Calculated properties

With DFT-PBEsol, we obtain for Ba7CaZr8O24 (barium calcium zirconium oxide) in Pm-3m (remark: doubtful: it includes the strain energy of another functional's geometry) a heat of formation of -3.36 eV atom⁻¹.